First-principles data

C2H2 adsorbed on Si/Ti-terminated C54-TiSi2(131) (axes a < b < c) was studied in optB88-vdW//rev-vdW-DF2 (remark: the same calculation in rev-vdW-DF2 missed its lab check on binding energies), where its harmonic free energy of adsorption at 10 Pa (200 °C) equals -1.55 eV, its harmonic free energy of adsorption at 10 Pa (300 °C) equals -1.29 eV and its harmonic free energy of adsorption at 10 Pa (400 °C) equals -1.03 eV.

CH3OH on Ir(100) was studied in optB88-vdW//rev-vdW-DF2 (remark: the same calculation in rev-vdW-DF2 missed its lab check on binding energies), where its harmonic free energy of adsorption at 10 Pa (200 °C) equals 0.41 eV, its harmonic free energy of adsorption at 10 Pa (300 °C) equals 0.65 eV and its harmonic free energy of adsorption at 10 Pa (400 °C) equals 0.88 eV.

Within r²SCAN+rVV10//rev-vdW-DF2, Mo(N(CH3)2)4 adsorbed on Si-terminated tetragonal MoSi2(112) (remark: the same calculation in rev-vdW-DF2 missed its lab check on binding energies; some starts fell apart, so it may be short-lived) is found to have a harmonic free energy of adsorption at 10 Pa (200 °C) of -1.43 eV, a harmonic free energy of adsorption at 10 Pa (300 °C) of -1.04 eV and a harmonic free energy of adsorption at 10 Pa (400 °C) of -0.65 eV.

SiH3I adsorbed on Si-terminated Mo5Si3(110) was studied in r²SCAN+rVV10//rev-vdW-DF2 (remark: the same calculation in rev-vdW-DF2 missed its lab check on binding energies; some starts fell apart, so it may be short-lived), where its harmonic free energy of adsorption at 10 Pa (200 °C) equals -0.30 eV, its harmonic free energy of adsorption at 10 Pa (300 °C) equals -0.04 eV and its harmonic free energy of adsorption at 10 Pa (400 °C) equals 0.21 eV.

Within optB88-vdW//rev-vdW-DF2, AlCl2F adsorbed on Al-terminated D023-ZrAl3(110) (remark: the same calculation in rev-vdW-DF2 missed its lab check on binding energies) is found to have a harmonic free energy of adsorption at 10 Pa (200 °C) of -0.99 eV, a harmonic free energy of adsorption at 10 Pa (300 °C) of -0.73 eV and a harmonic free energy of adsorption at 10 Pa (400 °C) of -0.47 eV.

SiBr3CH3 on the Si-terminated ZrSi2(021) surface (axes c < a < b) was studied in rev-vdW-DF2 (remark: this method missed its lab check on binding energies), where its harmonic free energy of adsorption at 10 Pa (200 °C) equals 0.78 eV, its harmonic free energy of adsorption at 10 Pa (300 °C) equals 1.04 eV and its harmonic free energy of adsorption at 10 Pa (400 °C) equals 1.29 eV.

Within RPBE//rev-vdW-DF2, HN(CH3)2 adsorbed on Ni/Si-terminated NiSi(010) (axes b < a < c) (remark: the same calculation in rev-vdW-DF2 missed its lab check on binding energies) is found to have a harmonic free energy of adsorption at 10 Pa (200 °C) of 0.78 eV, a harmonic free energy of adsorption at 10 Pa (300 °C) of 1.04 eV and a harmonic free energy of adsorption at 10 Pa (400 °C) of 1.30 eV.

Within RPBE//rev-vdW-DF2, HCHO adsorbed on Rh(100) (remark: the same calculation in rev-vdW-DF2 missed its lab check on binding energies) is found to have a harmonic free energy of adsorption at 10 Pa (200 °C) of 0.63 eV, a harmonic free energy of adsorption at 10 Pa (300 °C) of 0.89 eV and a harmonic free energy of adsorption at 10 Pa (400 °C) of 1.15 eV.

AlHCl2 adsorbed on Al-terminated Ni2Al3(10-11) was studied in rev-vdW-DF2 (remark: this method missed its lab check on binding energies), where its harmonic free energy of adsorption at 10 Pa (200 °C) equals -1.10 eV, its harmonic free energy of adsorption at 10 Pa (300 °C) equals -0.84 eV and its harmonic free energy of adsorption at 10 Pa (400 °C) equals -0.59 eV.

Within rev-vdW-DF2, AlH3(N(CH3)3) adsorbed on Al/Ru-terminated RuAl(110) (remark: this method missed its lab check on binding energies) is found to have a harmonic free energy of adsorption at 10 Pa (200 °C) of -2.42 eV, a harmonic free energy of adsorption at 10 Pa (300 °C) of -2.16 eV and a harmonic free energy of adsorption at 10 Pa (400 °C) of -1.90 eV.

Within rev-vdW-DF2, Cu(hfac)(cod) adsorbed on Al/Cu-terminated η2-CuAl(001) (axes b < c < a) (cod: 1,5-cyclooctadiene, hfac: hexafluoroacetylacetonate) (remark: this method missed its lab check on binding energies; an adsorbed state has a lower form, perhaps behind a barrier; some starts fell apart, so it may be short-lived) is found to have a harmonic free energy of adsorption at 10 Pa (200 °C) of -1.72 eV, a harmonic free energy of adsorption at 10 Pa (300 °C) of -1.40 eV and a harmonic free energy of adsorption at 10 Pa (400 °C) of -1.08 eV.

Al(C2H5)2Cp adsorbed on Al/Cu-terminated θ-CuAl2(101) was studied in r²SCAN+rVV10//rev-vdW-DF2 (remark: the same calculation in rev-vdW-DF2 missed its lab check on binding energies), where its harmonic free energy of adsorption at 10 Pa (200 °C) equals -0.20 eV, its harmonic free energy of adsorption at 10 Pa (300 °C) equals 0.08 eV and its harmonic free energy of adsorption at 10 Pa (400 °C) equals 0.36 eV.

Within optB88-vdW//rev-vdW-DF2, AlH2(iPr-amd) adsorbed on Al/Ni-terminated NiAl(110) (iPr-amd: N,N'-diisopropylacetamidinate) (remark: the same calculation in rev-vdW-DF2 missed its lab check on binding energies) is found to have a harmonic free energy of adsorption at 10 Pa (400 °C) of -0.28 eV.

adsorbed SiI3N(C(CH3)(NCH3))(CH3) on the Co/Si-terminated (110) surface of CoSi2 was studied in rev-vdW-DF2 (remark: this method missed its lab check on binding energies; a lower, chelated state may have been missed; some starts fell apart, so it may be short-lived), where its harmonic free energy of adsorption at 10 Pa (200 °C) equals 0.69 eV, its harmonic free energy of adsorption at 10 Pa (300 °C) equals 1.04 eV and its harmonic free energy of adsorption at 10 Pa (400 °C) equals 1.39 eV.

Within rev-vdW-DF2, SiI3OCH(CH3)2 adsorbed on Si/Ti-terminated Ti5Si3(0001) (remark: this method missed its lab check on binding energies; the program warned about an electronic state; an adsorbate has partly split) is found to have a harmonic free energy of adsorption at 10 Pa (200 °C) of -1.83 eV, a harmonic free energy of adsorption at 10 Pa (300 °C) of -1.53 eV and a harmonic free energy of adsorption at 10 Pa (400 °C) of -1.24 eV.

Within rev-vdW-DF2, the cyclic adsorbate CH(SiH3)CHCHCHCH on the Si termination of HfSi(210) (lattice constants a > c > b) (remark: this method missed its lab check on binding energies) is found to have a harmonic free energy of adsorption at 10 Pa (200 °C) of -0.53 eV, a harmonic free energy of adsorption at 10 Pa (300 °C) of -0.24 eV and a harmonic free energy of adsorption at 10 Pa (400 °C) of 0.05 eV.

Within optB88-vdW//rev-vdW-DF2, Al(N(CH3)2)2(Me-amd) on Al/Co-terminated CoAl(110) (Me-amd: N,N'-dimethylacetamidinate) (remark: the same calculation in rev-vdW-DF2 missed its lab check on binding energies) is found to have a harmonic free energy of adsorption at 10 Pa (300 °C) of -0.11 eV and a harmonic free energy of adsorption at 10 Pa (400 °C) of 0.25 eV.

ScCp3 adsorbed on Sc/Si-terminated ScSi(010) (axes c < a < b) was studied in optB88-vdW//rev-vdW-DF2 (remark: the same calculation in rev-vdW-DF2 missed its lab check on binding energies; an adsorbate's ring lies on the surface, and has nearly left its metal), where its harmonic free energy of adsorption at 10 Pa (200 °C) equals -0.76 eV, its harmonic free energy of adsorption at 10 Pa (300 °C) equals -0.47 eV and its harmonic free energy of adsorption at 10 Pa (400 °C) equals -0.18 eV.

Within r²SCAN+rVV10//rev-vdW-DF2, Al(Me-amd)(C2H5)2 adsorbed on Al/Sc-terminated Al3Sc(111) (Me-amd: N,N'-dimethylacetamidinate) (remark: the same calculation in rev-vdW-DF2 missed its lab check on binding energies) is found to have a harmonic free energy of adsorption at 10 Pa (200 °C) of 0.17 eV.

the Al(C2H5)2Cl adsorbate on the Al/Rh-terminated RhAl(110) facet was studied in r²SCAN+rVV10//rev-vdW-DF2 (remark: the same calculation in rev-vdW-DF2 missed its lab check on binding energies), where its harmonic free energy of adsorption at 10 Pa (400 °C) equals -0.05 eV.